(001)Si/SiO2 structure (model no. 2), Si atom (bonded to 1 O at 1.64 Å and 3 Si at 2.44 to 2.48 Å; 1.4 Å from the defect's centre; 1.3 Å into the Si from the interface) at an O vacancy (charge 0; 0.9 Å into the Si from the interface) in a stack by r2SCAN ΔSCF on HSE06 geometries (remark: atoms' shifts narrowly missed their lab check; one small model of the interface; the frozen core made Si's shifts 12% too large in test molecules) -> Si 2p XPS chemical shift from the mean binding energy inside the defect-free silicon 1.19 eV